DFT results

Compound; Space group; Theory; DOS at EF with SOC [per eV per atom]
La2Ni3ZnSn4; P-4m2; DFT-r2SCAN; 0.46